DFT results

Crystal; Symmetry; System; Functional; Remark; Heat of formation [eV/atom]
Ge2SSe; P21/m; sheet, 1 layer; rev-vdW-DF2; -; -0.2
Al4 Cu1 Ni3; R-3m, #166; -; PBE; doubtful: it includes the strain energy of another functional's geometry; -0.5